{"formula": "tetragonal In1 Sn1 Zr2", "sg": "P4/mmm", "xc": "PBEsol", "elastic constant C13 [GPa]": 81.80, "elastic constant C33 [GPa]": 156.5, "elastic constant C44 [GPa]": 66.45, "Drude plasma energy (mean over directions) [eV]": 4.916, "Drude plasma energy (in the basal plane) [eV]": 5.402, "resistivity times mean free path, ρλ (mean over directions) [10⁻¹⁶ Ω m²]": 12.66}
{"formula": "monoclinic As1 Mo1 Sb1", "sg": "C2/m", "xc": "PET-MAD-S 1.6 (machine-learned potential)", "lowest optical phonon at the zone centre (negative if imaginary) [cm⁻¹]": 103.7}
{"formula": "trigonal Ga3 In1 P3 Sb1", "sg": "P3m1", "case": "at 2 GPa", "xc": "PBE0", "calculated smallest direct gap [eV]": 0.989}
{"formula": "orthorhombic Ba1 Bi2 Ca1 I2 O4", "sg": "Amm2", "case": "+3% biaxial strain in the (001) plane, other dimensions held", "xc": "PBEsol", "remark": "without LO-TO splitting", "highest zone-center phonon frequency [cm-1]": 496}
{"formula": "rhombohedral zirconium(IV) selenide", "sg": "R-3m", "case": "-1.5% biaxial strain in the (0001) plane", "xc": "HSE06+D3", "strain normal to the (0001) plane [%]": 0.649}
{"formula": "zinc-blende GaN", "sg": "F-43m", "measured": "band gap 3.23 eV (zincblende, 298 K)", "xc": "HSE06", "calculated band gap [eV]": 3.0}
{"formula": "tetragonal La2 Mg1 Y1", "sg": "P4mm", "case": "+1.6% biaxial strain in the (001) plane, other dimensions held", "xc": "MACE-MPA-0 (machine-learned potential)", "remark": "without LO-TO splitting", "highest zone-center phonon frequency [cm-1]": 192}
{"formula": "Ca3Y", "sg": "Pm-3m", "xc": "PET-MAD-S 1.6 (machine-learned potential)", "volume [Å³/atom]": 40}
{"formula": "monoclinic La1 O5 Pd2 Y1", "sg": "Pm", "xc": "SCAN+rVV10", "formation energy [eV/atom]": -2.5}
{"formula": "triclinic Ga2 Mg1 S3 Te1", "sg": "P1", "xc": "rMS-RPBEl", "volume [Å³/atom]": 26}
{"formula": "tetragonal In1 Pt1 Ru2", "sg": "I4/mmm", "xc": "PBEsol", "bulk modulus [GPa]": 242}
{"formula": "tetragonal At1 Cd2 P1", "sg": "I-42d", "xc": "r2SCAN", "hole mass (harmonic mean over directions) [m_e]": 0.243}